ordered Cd0.5Zn0.5SnO3 (R3), indium on the zinc site, site fraction 1/4 by DFT (PBE) => substitution energy -0.1 eV
ordered TiSe0.5S0.5(100) surface (Imm2), film thickness 5.0 Å by DFT (PBE) => density of states within about 0.2 eV of the Fermi level 0.903 states/eV per atom